Computed values

With PBEsol, we obtain for V20PTe15 [Pm] (remark: the magnetic order is undecided) a net spin moment of 0.0 Bohr magnetons per atom. With r²SCAN+rVV10, we obtain for Sr4MgTe5 [R-3m] a B0 of 39 GPa. With r2SCAN, we obtain for Si3N4 [P2/m] a net spin moment of 0.0 Bohr magnetons per atom. Calculations on Hf6Sc2Ba9O23F2 [I-4m2] with HSE06 yield a calculated lowest direct bandgap of 5.27 eV. Calculations on Y2Re3Ir [R-3m] with r2SCAN yield a V/N of 18 Å3/atom. Calculations on Ga4Zr10Sc2C7Br [R3m] with r2SCAN yield an enthalpy of formation of -0.9 eV atom⁻¹. With r2SCAN, we obtain for ordered Ta0.5Nb0.5C [R-3m] a modulus of rigidity of 224 GPa and a modulus of elasticity of 547 GPa. Calculations on Heusler AlMnIr2 with r2SCAN yield an enthalpy of formation of -0.7 eV atom⁻¹. Calculations on the (2 0 -1) surface of Mg16Ca7LiF48 [P1] with r2SCAN yield an E_surf of 0.6 J/m^2. With r2SCAN, we obtain for the (110) surface of NiBe3 [Fm-3m] (no spin) a work function Φ of 5.2 eV. Calculations on PdScB3 [Cmcm] with r2SCAN yield a ρ_calc of 6.11 g/cm^3, a formation energy with respect to competing phases of 12 meV per atom, an atomization energy per atom of 5.94 eV atom⁻¹ and a total density of states (TDOS) at EF of 0.12 per eV per atom. Calculations on Hg2AgBSe4 [I-4] with HSE06 yield a calculated energy gap of 0.7 eV. Calculations on NbAlTe2Br5 [C2/m] with r²SCAN+rVV10 yield a net spin moment of 0.0 Bohr magnetons per atom. With r²SCAN+rVV10, we obtain for GeF2 [P212121] a B0 of 20 GPa. With HSE06, we obtain for HgSrO2 [R-3m] an enthalpy of formation of -1.7 eV atom⁻¹. With r²SCAN+rVV10, we obtain for the (3 2 1) surface of BiRu4Zr3 [Im-3m] an E_surf of 2.0 J/m^2.